Calculated properties

- silicon carbide (space group P63mc, no. 186), 4H phase, isotropic in-plane tensile strain in (11-20), relaxed along the plane normal: r2SCAN strain energy at 12% biaxial strain 427.9 meV per atom, strain energy at 14% biaxial strain 555.2 meV per atom, strain energy at 16% biaxial strain 689.4 meV per atom, strain energy at 18% biaxial strain 826.8 meV per atom, strain energy at 20% biaxial strain 963.9 meV per atom
- indium (space group I4/mmm, no. 139), body-centred tetragonal structure, in tension along [001], other stresses relaxed: r2SCAN (remark: in r2SCAN the structure is unstable, or nearly so, even before it's strained) elastic strain energy per atom under a tensile strain of 15% 28.1 meV per atom, elastic strain energy per atom under a tensile strain of 17.5% 38.2 meV per atom, elastic strain energy per atom under a tensile strain of 20% 49.6 meV per atom, elastic strain energy per atom under a tensile strain of 22.5% 62.2 meV per atom, elastic strain energy per atom under a tensile strain of 25% 75.7 meV per atom, elastic strain energy per atom under a tensile strain of 27.5% 90.2 meV per atom
- aluminum oxide (space group R-3c, no. 167), corundum structure, equibiaxial tensile strain in the (0001) plane, out-of-plane stress relaxed: r2SCAN strain energy at 12% biaxial strain 369.4 meV per atom, strain energy at 14% biaxial strain 483.1 meV per atom
- cobalt disilicide (space group Fm-3m, no. 225), fluorite-type structure, in uniaxial strain normal to (110), lateral lattice held: r2SCAN elastic strain energy per atom under a tensile strain of 1.2% 1.6 meV per atom, elastic strain energy per atom under a tensile strain of 3% 10.5 meV per atom, elastic strain energy per atom under a tensile strain of 6% 41.1 meV per atom, elastic strain energy per atom under a tensile strain of 9% 88.5 meV per atom, elastic strain energy per atom under a tensile strain of 12% 148.8 meV per atom
- molybdenum disilicide (space group I4/mmm, no. 139), C11b phase, under uniaxial tensile stress along [101]: r2SCAN elastic strain energy per atom under a tensile strain of 1% 2.0 meV per atom, elastic strain energy per atom under a tensile strain of 2.5% 12.3 meV per atom, elastic strain energy per atom under a tensile strain of 5% 46.4 meV per atom, elastic strain energy per atom under a tensile strain of 7.5% 97.3 meV per atom, elastic strain energy per atom under a tensile strain of 10% 160.1 meV per atom
- AlN (space group P63mc), ordered alloy with Y on 1 of 8 Al sites, wurtzite structure, neutral Al7YN8 cell of symmetry P3m1, in tension along [0001], other stresses relaxed: r2SCAN elastic strain energy per atom under a tensile strain of 1% 1.0 meV per atom, elastic strain energy per atom under a tensile strain of 2.5% 6.1 meV per atom, elastic strain energy per atom under a tensile strain of 5% 24.5 meV per atom, elastic strain energy per atom under a tensile strain of 7.5% 54.7 meV per atom, elastic strain energy per atom under a tensile strain of 10% 95.3 meV per atom, elastic strain energy per atom under a tensile strain of 12.5% 143.7 meV per atom
- LN (space group R3c, no. 161), LiNbO3-type phase, compressed in the [0001] direction under uniaxial stress conditions: r2SCAN stored elastic energy at 0.8% strain in compression 0.5 meV per atom, stored elastic energy at 2% strain in compression 2.8 meV per atom, stored elastic energy at 4% strain in compression 11.3 meV per atom, stored elastic energy at 6% strain in compression 25.7 meV per atom, stored elastic energy at 8% strain in compression 46.0 meV per atom, stored elastic energy at 10% strain in compression 72.5 meV per atom
- copper (space group Fm-3m, no. 225), under [110] uniaxial tensile stress: r2SCAN elastic strain energy per atom under a tensile strain of 1% 0.6 meV per atom, elastic strain energy per atom under a tensile strain of 2.5% 3.2 meV per atom, elastic strain energy per atom under a tensile strain of 5% 10.5 meV per atom, elastic strain energy per atom under a tensile strain of 6.2% 14.8 meV per atom, elastic strain energy per atom under a tensile strain of 7.5% 19.4 meV per atom, elastic strain energy per atom under a tensile strain of 8.8% 23.9 meV per atom
- tungsten disilicide (space group I4/mmm, no. 139), C11b phase, under uniaxial tensile stress along [110]: r2SCAN (remark: past the first instability in r2SCAN) elastic strain energy per atom under a tensile strain of 27.5% 736.7 meV per atom
- lithium tantalate (space group R3c, no. 161), LiNbO3 structure, strained along the (0001) normal, in-plane lattice vectors fixed: r2SCAN elastic strain energy per atom under a tensile strain of 1.2% 1.2 meV per atom, elastic strain energy per atom under a tensile strain of 3% 7.9 meV per atom, elastic strain energy per atom under a tensile strain of 6% 30.9 meV per atom, elastic strain energy per atom under a tensile strain of 9% 66.6 meV per atom
- hafnia (space group P21/c, no. 14), baddeleyite structure, a < b < c, β = 100°, (101)[010] shear, all other stress components relaxed: r2SCAN deformation energy (1.4% strain in shear) 0.7 meV per atom, deformation energy (3.5% strain in shear) 4.6 meV per atom, deformation energy (7% strain in shear) 18.1 meV per atom, deformation energy (10.5% strain in shear) 39.6 meV per atom, deformation energy (14% strain in shear) 67.4 meV per atom, deformation energy (15.8% strain in shear) 82.8 meV per atom
- boron arsenide (space group F-43m, no. 216), (111)[11-2] shear loading, all other σ_ij = 0: r2SCAN deformation energy (1.4% strain in shear) 1.0 meV per atom, deformation energy (3.5% strain in shear) 6.3 meV per atom, deformation energy (7% strain in shear) 24.4 meV per atom, deformation energy (10.5% strain in shear) 53.1 meV per atom, deformation energy (14% strain in shear) 90.9 meV per atom, deformation energy (17.5% strain in shear) 136.0 meV per atom
- zirconium diboride (space group P6/mmm, no. 191), AlB2-type, (11-22)[11-2-3] shear, other stress components relaxed: r2SCAN (remark: past the first instability in r2SCAN) deformation energy (21% strain in shear) 248.4 meV per atom, deformation energy (24.5% strain in shear) 332.6 meV per atom, deformation energy (28% strain in shear) 426.6 meV per atom, deformation energy (31.5% strain in shear) 528.1 meV per atom, deformation energy (35% strain in shear) 634.8 meV per atom, deformation energy (38.5% strain in shear) 742.0 meV per atom
- indium(III) phosphide (space group F-43m, no. 216), (111)[11-2] shear loading, all other σ_ij = 0: r2SCAN deformation energy (1.4% strain in shear) 0.4 meV per atom, deformation energy (3.5% strain in shear) 2.6 meV per atom, deformation energy (7% strain in shear) 9.8 meV per atom, deformation energy (10.5% strain in shear) 21.3 meV per atom, deformation energy (14% strain in shear) 36.4 meV per atom, deformation energy (17.5% strain in shear) 54.6 meV per atom
- Ta (space group Im-3m), in shear on (110) along [1-10], other stresses relaxed: r2SCAN deformation energy (1.4% strain in shear) 0.5 meV per atom, deformation energy (3.5% strain in shear) 3.5 meV per atom, deformation energy (7% strain in shear) 14.4 meV per atom, deformation energy (8.8% strain in shear) 22.3 meV per atom, deformation energy (9.6% strain in shear) 26.8 meV per atom, deformation energy (10.5% strain in shear) 31.5 meV per atom
- titanium mononitride (space group Fm-3m, no. 225), compression ∥ [110], all other σ_ij = 0: r2SCAN stored elastic energy at 0.8% strain in compression 0.9 meV per atom, stored elastic energy at 2% strain in compression 5.8 meV per atom, stored elastic energy at 4% strain in compression 24.1 meV per atom, stored elastic energy at 6% strain in compression 55.9 meV per atom, stored elastic energy at 8% strain in compression 102.6 meV per atom, stored elastic energy at 10% strain in compression 166.6 meV per atom